Crystal & Space group & Case & Method & Remark & Result \\
\hline
cubic In$_2$O$_3$ & - & O$_\text{i}$, M$_{tot}$ = 0 μ_B at q = +2, M$_{tot}$ = 1 μ_B at q = +1, metastable state at q = +2 & HISS & this method missed its lab check & (+/2+) defect level above the top of the valence band 1.05 eV; (+/2+) defect level below the bottom of the conduction band 2.50 eV \\
Sn on B's site beside Cl on N's site in free-standing monolayer h-BN & - & - & rev-vdW-DF2 & such values missed their lab check & (0/+) defect level above the top of the valence band 0.62 eV; ε(+1/0) vs. vacuum -5.35 eV; (−/0) defect level above the top of the valence band 2.67 eV; ε(0/-1) vs. vacuum -3.30 eV \\
alpha-Si$_3$N$_4$ & P31c, #159 & Mn$_\text{Si}$, Wyckoff position 6c, coordinated by 4 N at an average distance of 1.74 Å & HSE06 & less sure for a partly filled d or f shell; the host's gap may be too narrow; this method missed its lab check & (0/+) defect level above the top of the valence band 0.84 eV; (0/+) defect level below the bottom of the conduction band 5.29 eV; (−/0) defect level above the top of the valence band 1.87 eV; (−/0) defect level below the bottom of the conduction band 4.27 eV; (2−/−) defect level above the top of the valence band 3.31 eV; (2−/−) defect level below the bottom of the conduction band 2.82 eV \\
α-quartz SiO$_2$ & - & Ba$_\text{Si}$ & DD-RSH-CAM & the host's gap may be too wide & (−/+) defect level above the top of the valence band 4.78 eV; (−/+) defect level below the bottom of the conduction band 6.14 eV \\
tetragonal PbTiO3 & P4mm & interstitial Ru & HSE06 & a lower state may be missing; less sure for a partly filled d or f shell; the host's gap is unsure; this method missed its lab check & (3+/4+) defect level above the top of the valence band 0.62 eV; (3+/4+) defect level below the bottom of the conduction band 2.53 eV; (2+/3+) defect level above the top of the valence band 1.06 eV; (2+/3+) defect level below the bottom of the conduction band 2.08 eV; (+/2+) defect level above the top of the valence band 1.36 eV; (+/2+) defect level below the bottom of the conduction band 1.78 eV \\
wurtzite GaN & - & (V$_\text{Ga}$ + F$_\text{N}$) complex, M$_{tot}$ = 2 μ_B at q = +1, M$_{tot}$ = 1 μ_B at q = 0 & r²SCAN & the spin is unsure; this method missed its lab check & (0/+) defect level above the top of the valence band 0.66 eV; (0/+) defect level below the bottom of the conduction band 1.71 eV \\
single N atom adsorbed on suspended single-layer black phosphorus & - & - & rev-vdW-DF2 & the same atoms are lower as another defect; such values missed their lab check & (0/+) defect level above the top of the valence band 0.10 eV; (0/+) defect level below the bottom of the conduction band 0.68 eV; ε(+1/0) vs. vacuum -5.05 eV; (−/0) defect level above the top of the valence band 0.57 eV; (−/0) defect level below the bottom of the conduction band 0.21 eV; ε(0/-1) vs. vacuum -4.58 eV \\
Fe-for-Mo substitution in a freestanding 2H-phase MoSe$_2$ monolayer & - & - & r2SCAN+rVV10 & such values missed their lab check & (−/0) defect level above the top of the valence band 1.13 eV; (−/0) defect level below the bottom of the conduction band 0.44 eV; ε(0/-1) vs. vacuum -4.45 eV; (2−/−) defect level above the top of the valence band 2.02 eV; (2−/−) defect level below the bottom of the conduction band -0.45 eV; ε(-1/-2) vs. vacuum -3.56 eV \\